DFT results

According to rev-vdW-DF2, the adsorbed Si(CH₃)(OC(CH₃)(CHC(CH₃)(O))) species on the (0001) facet of Co (remark: this method missed its lab check) has a formation energy ΔEf with respect to gaseous CH₄, SiH₄, H₂O and H₂ of 2.91 eV.
According to RPBE on rescaled r²SCAN geometries, the bound vacancy–boron pair in Ru in P6₃/mmc, no. 194 (B at a site neighboring 8 Ru) (remark: not checked against measurements) has a binding energy Eb between the vacancy and the B interstitial (zero-point vibrations omitted, positive if binding is favourable) of 1.58 eV and an Eb(B–vacancy) for interstitial B (positive = bound, incl. r²SCAN ZPE) of 1.66 eV.
According to HSE06 + transition-state theory with a kT/h prefactor, a threefold-coordinated Si atom with one dangling bond and three N neighbours, near the interface between Si₃N₄ and the polar faces of GaN (5.1 Å into the amorphous Si3N4 from interface 2, the N face, (000-1), of GaN against Si3N4, total charge 0, reaction: Si• + H2 → Si-H + H) (remark: one path at one site in one model; not checked against measurements) has a log10(k_forward [s⁻¹]), ZPE included, at 125 °C of 8.9 and a log10(k_forward [s⁻¹]), ZPE included, at 400 °C of 10.8.
At the LAK on r²SCAN geometries level, an O atom (bonded to 1 In and 2 Zn; to 1 In and 3 Zn without the defect; 3.22 Å from the defect) at interstitial H (charge -1; as a hydroxyl; nearest metals Zn at 2.4 Å, Zn at 2.4 Å, Ga at 2.7 Å, In at 3.0 Å and Zn at 3.4 Å) in amorphous InGaZnO4 of low density (5.24 g/cm³) (remark: such values missed their lab check; a learned potential made the glass; metals trap two of the electrons, and in HSE06 such forms are almost never as stable as charge +1; includes a lasting rearrangement of the glass) shows a ¹⁷O C_Q of 3.26 MHz.
According to ωB97M-V/SMD//B3LYP-D4, Ga(OH)₂(H₂O)–OGa(OH)₂(H₂O) + H₃O⁺(aq) (Ga–O acid hydrolysis, Ga₂O₃ cluster model) (hydrolysis reaction, 3 additional explicit waters, etchant concentration 1 mol/L) (remark: this method missed its lab check; the change with temperature is unreliable; the metal has fewer neighbors than in many solids, so may react far more easily than its film; the metal may hold too few waters; ωB97M-V's barriers on metals are below measured ones; forms with a further bridge, which can be much lower, were left out) has an activation free energy at 80 °C (largest rise from the reactants or any earlier minimum) of 36.9 kJ/mol, a base-10 logarithm of the per-bond Eyring rate in s⁻¹ at 80 °C and an etchant concentration of 1 mol L⁻¹ of 7.4, an activation free energy at 160 °C (largest rise from the reactants or any earlier minimum) of 54.1 kJ/mol and a base-10 logarithm of the per-bond Eyring rate in s⁻¹ at 160 °C and an etchant concentration of 1 mol L⁻¹ of 6.4.
According to optB88-vdW//r²SCAN+rVV10, tetrakis(dimethylamido)hafnium adsorbed on a full inhibitor layer of acetic acid (bound by AcOH + OH* → C2H3O2* + H2O; 4.1 per nm²) on amorphous TiO2 with 4.1 OH per nm² (1.46 nm² cell) (remark: not checked against measurements; one patch of a glass that a learned potential made) has an E_ads of the molecule (negative = bound) of -1.20 eV.
According to LAK on r²SCAN geometries, an In atom (neighbours O at 2.04, 2.07, 2.09, 2.13 and 2.39 Å; nearest metal Zn at 3.04 Å; 4.72 Å from the defect) at an O vacancy (charge +1; the missing O was bonded to 1 In and 2 Ga; nearest metals Ga at 1.6 Å, Ga at 2.0 Å, In at 2.5 Å, Zn at 3.4 Å and Zn at 3.5 Å) in amorphous In-Ga-Zn oxide (In:Ga:Zn = 2:1:2) (remark: not checked against measurements; a learned potential made the glass; the structure isn't a minimum in HSE06; it may ionize in a larger cell; the isotropic part lacks core polarization; this form is never the stable one in HSE06) has an isotropic hyperfine constant A_iso of ¹¹⁵In of 32.3 MHz, a ¹¹⁵In hyperfine coupling tensor principal component (smallest in magnitude) of 31.4 MHz, an A_mid(¹¹⁵In) (hyperfine principal value of intermediate magnitude) of 31.6 MHz and a largest-magnitude principal value of the ¹¹⁵In hyperfine tensor of 34.1 MHz.
According to DFT-PBEsol, calcium- and tantalum-codoped wurtzite GaN, with 33.3% and 16.7% of cation sites occupied, respectively (zero stress, one Ga₂₄Ca₁₆Ta₈N₄₈ special quasirandom structure (SQS), single-domain) (remark: the same calculation in r2SCAN+rVV10 missed its lab check; uncertain, as one strain is very soft) has a piezoelectric strain coefficient d31 of -8.1 pm/V and a piezoelectric strain coefficient d15 of -6.7 pm/V.